First-principles data

Q: What does r2SCAN0 give for triclinic Al4B14Ba6O33 (P-1, triclinic)?
A: The enthalpy of formation is -3.0 eV per atom.

Q: What does SCAN give for orthorhombic Cs2Se8Sn3Zn (P2_12_12_1, orthorhombic)?
A: The enthalpy of formation is -0.8 eV per atom.